BEEF-vdW gives copper at the chromium position (Cu(Cr)) in MgCrPd6 (space group Pmmm, orthorhombic) (on 1 of 4 sublattice sites) (remark: doubtful: it includes the strain energy of another functional's geometry) an energy of substitution of 1.73 eV.